Calculated properties

According to r²SCAN+rVV10 with HSE06 band edges, In vacancy in Ca3In2As4 in Pnnm (in the growth that favours it most) (remark: further charges may be stable) has a formation energy with Fermi level at valence band top (charge +1) of 1.74 eV, a formation energy with Fermi level at valence band top (charge -1) of 2.19 eV, a formation energy with Fermi level at valence band top (charge -2) of 2.48 eV and a formation energy with Fermi level at valence band top (charge -3) of 3.08 eV.